Computed values

Crystal & System & Theory & Remark & Vertical defect level above the valence band edge of amorphous InGaZnO4, charge state +2 to +3 [eV] & E(q = +3, geometry of q = +2) − E(q = +3, relaxed geometry) [eV] & Configuration-coordinate difference ΔQ between the +3 and +2 charge states [amu^½ Å] \\
\hline
interstitial Ga near the a-SiO2/a-InGaZnO4 interface (model 2) & distance to interface 2 = 2.3 Å, in a-SiO2, CN(O) = 5 at q = +3, CN(O) = 1 at q = +1 & HSE06 & one site in one model; one charge is only metastable; not converged with the cell's size; an unsure charge correction; its depth differs with its charge; this method missed its lab check; includes rebonding & 0.28 & 3.67 & 27.5 \\